the gas-phase ion-pair formation e⁻ + iPrOH → CH3CHOH⁺ + CH3⁻ + e⁻ (parent molecule: isopropanol) was studied in CCSD(T)//ωB97X-D3(BJ) (remark: not checked against measurements), where its thermochemical onset at 0 K equals 10.33 eV.

Within r2SCAN-D4//ωB97X-D3(BJ), the gas-phase dissociative electron attachment e⁻ + TiCl3(OMe) → TiCl3⁻ + OCH3 (remark: not checked against measurements) is found to have a thermochemical onset at 0 K of 2.32 eV.

the gas-phase dissociative electron attachment e⁻ + MoMe(CO) → MoMe⁻ + CO was studied in PBE0-D3(BJ)//ωB97X-D3(BJ) (remark: not checked against measurements), where its thermochemical onset at 0 K equals 0.71 eV.

Within r2SCAN-D4//ωB97X-D3(BJ), the GaH2⁻ + H2O⁺ ion-pair channel of gas-phase GaH2(OH2) under electron impact (remark: not checked against measurements) is found to have a thermochemical onset at 0 K of 11.69 eV.